[PBE] HfW2VN2 [P4mm], at 4 GPa: DOS within ~0.2 eV of E_F = 0.402 states/eV per atom
[PBEsol] NbZrSrKO6 [No. 129], +1.5% (001) biaxial strain (remark: doubtful): CBM effective mass = 0.43 m₀